Calculated properties

crystal	symmetry	system	method	remark	result
InAlN2	P3m1	+1.5% uniaxial strain along [0001]	PET-OMat-S (machine-learned potential)	-	average volume per atom 13.4 Å³ per atom
AgBiOSe	P4/nmm	-1.5% (110) biaxial strain	DFT (PBEsol)	without LO-TO splitting	highest Γ-point phonon frequency 416 cm-1